First-principles data

We ran HSE06 on r2SCAN geometries on a Zn atom (with a share of the trapped electrons; neighbours O at 1.86 and 2.01 Å; H at 2.00 Å; nearest metal In at 2.57 Å; 2.0 Å from the defect) at an O vacancy holding one H (charge -1; as H on metal; the missing O was bonded to 1 In and 3 Zn; nearest metals Zn at 1.7 Å, Zn at 1.9 Å, Zn at 2.0 Å, In at 2.4 Å and Zn at 3.6 Å) in amorphous In-Ga-Zn oxide (In:Ga:Zn = 1:1:4) (remark: such values missed their lab check; a learned potential made the glass; it may ionize in a larger cell; metals trap two of the electrons, and in HSE06 such forms are almost never as stable as charge +1; includes a lasting rearrangement of the glass) and found that its ⁶⁷Zn quadrupolar coupling constant C_Q is -30.2 MHz and its asymmetry parameter of the nuclear quadrupole interaction is 0.77. We ran DFT-r2SCAN on a Zn atom (bonded to 4 O; 2.11 Å from the defect) at an O vacancy (charge 0; the missing O was bonded to 2 In and 2 Zn; nearest metals Zn at 2.1 Å, Zn at 2.2 Å, In at 2.3 Å, In at 2.6 Å and Zn at 3.3 Å) in amorphous In-Zn oxide (In:Zn = 1:2) (remark: such values missed their lab check; a learned potential made the glass; the sign means little, as η is near 1) and found that its ⁶⁷Zn quadrupolar coupling constant C_Q is -23.7 MHz and its asymmetry parameter of the nuclear quadrupole interaction is 0.93. We ran r2SCAN with semicore states on a Zn atom (bonded to 4 O at 1.89 to 2.09 Å) in a-InGaZnO (In:Ga:Zn = 1:1:2) (pristine, quenched model 7) (remark: such values missed their lab check; a learned potential made the glass) and found that its ⁶⁷Zn quadrupolar coupling constant C_Q is 30.7 MHz. We ran DFT-r2SCAN on a Zn atom (bonded to 4 O; 2.29 Å from the defect) at an O vacancy with one H 4.2 Å away (charge -1; as H on metal; the missing O was bonded to 1 Ga and 3 Zn; the metals nearest to the vacant site are Zn at 1.4 Å, Zn at 1.4 Å, Zn at 1.6 Å, Zn at 3.4 Å and Zn at 3.4 Å) in a-InGaZnO (In:Ga:Zn = 1:3:6) (remark: such values missed their lab check; a learned potential made the glass; metals trap two of the electrons, and in HSE06 such forms are almost never as stable as charge +1) and found that its ⁶⁷Zn quadrupolar coupling constant C_Q is 18.5 MHz and its asymmetry parameter of the nuclear quadrupole interaction is 0.53. We ran HSE06 on r2SCAN geometries on a Zn atom (bonded to 3 O; 3.52 Å from the defect) at interstitial H (charge -1; as a hydroxyl; nearest metals Zn at 2.3 Å, Zn at 2.4 Å, Zn at 2.4 Å, Zn at 2.7 Å and Ga at 2.9 Å) in Ga-Zn-O in the amorphous phase (Ga:Zn at. ratio 1:2) (remark: such values missed their lab check; a learned potential made the glass; it may ionize in a larger cell; metals trap two of the electrons, and in HSE06 such forms are almost never as stable as charge +1; includes a lasting rearrangement of the glass) and found that its ⁶⁷Zn quadrupolar coupling constant C_Q is 53.4 MHz. We ran LAK on r2SCAN geometries on a Zn atom (bonded to 4 O; 3.82 Å from the defect) at interstitial H (charge -1; as H on metal; nearest metals Ga at 1.6 Å, Ga at 2.0 Å, Ga at 2.5 Å, Ga at 3.1 Å and Zn at 3.4 Å) in Ga-Zn-O in the amorphous phase (Ga:Zn at. ratio 2:1) (remark: such values missed their lab check; a learned potential made the glass; usually not the lowest form at this charge) and found that its ⁶⁷Zn quadrupolar coupling constant C_Q is -13.5 MHz. We ran DFT-r2SCAN on a Zn atom (bonded to 4 O; 3.81 Å from the defect) at an O vacancy holding two H (charge +2; as one H on metal and a hydroxyl; the missing O was bonded to 2 In and 2 Zn; nearest metals Zn at 1.8 Å, In at 2.4 Å, In at 2.4 Å, Zn at 2.8 Å and Zn at 3.6 Å) in In-Zn-O in the amorphous phase (In:Zn at. ratio 1:5) (remark: such values missed their lab check; a learned potential made the glass) and found that its ⁶⁷Zn quadrupolar coupling constant C_Q is 17.0 MHz and its asymmetry parameter of the nuclear quadrupole interaction is 0.14. When a Zn atom (bonded to 4 O at 1.95 to 2.14 Å) in In-Zn-O in the amorphous phase (In:Zn at. ratio 2:1) (pristine, quenched model 7) is calculated with r2SCAN with semicore states (remark: such values missed their lab check; a learned potential made the glass), the ⁶⁷Zn quadrupolar coupling constant C_Q is 35.2 MHz. We ran LAK on r2SCAN geometries on a Zn atom (bonded to 4 O; 3.72 Å from the defect) at an O vacancy holding two H (charge +2; as one H on metal and a hydroxyl; the missing O was bonded to 2 In and 2 Zn; nearest metals In at 2.1 Å, In at 2.2 Å, Zn at 2.6 Å, Zn at 3.1 Å and Zn at 3.2 Å) in amorphous In-Ga-Zn oxide (In:Ga:Zn = 2:1:3) (remark: such values missed their lab check; a learned potential made the glass) and found that its ⁶⁷Zn quadrupolar coupling constant C_Q is -15.6 MHz. We ran r2SCAN with semicore states on a Zn atom (bonded to 5 O at 1.94 to 2.38 Å) in Ga-Zn-O in the amorphous phase (Ga:Zn at. ratio 1:1) (pristine, quenched model 8) (remark: such values missed their lab check; a learned potential made the glass) and found that its ⁶⁷Zn quadrupolar coupling constant C_Q is 13.3 MHz. We ran LAK on r2SCAN geometries on a Zn atom (bonded to 4 O; 3.86 Å from the defect) at interstitial H (charge +1; as a hydroxyl; nearest metals Zn at 2.3 Å, Zn at 2.5 Å, In at 2.8 Å, In at 2.8 Å and In at 3.0 Å) in In-Zn-O in the amorphous phase (In:Zn at. ratio 1:3) (remark: such values missed their lab check; a learned potential made the glass; includes a lasting rearrangement of the glass) and found that its ⁶⁷Zn quadrupolar coupling constant C_Q is 41.0 MHz. We ran HSE06 on r2SCAN geometries on a Zn atom (bonded to 4 O; 2.70 Å from the defect) at interstitial H (charge -1; as a hydroxyl; nearest metals Ga at 2.5 Å, Zn at 2.7 Å, In at 2.7 Å, Ga at 3.0 Å and In at 3.0 Å) in a-InGaZnO (In:Ga:Zn = 1:4:1) (remark: such values missed their lab check; a learned potential made the glass; it may ionize in a larger cell; metals trap two of the electrons, and in HSE06 such forms are almost never as stable as charge +1; includes a lasting rearrangement of the glass) and found that its ⁶⁷Zn quadrupolar coupling constant C_Q is 34.9 MHz.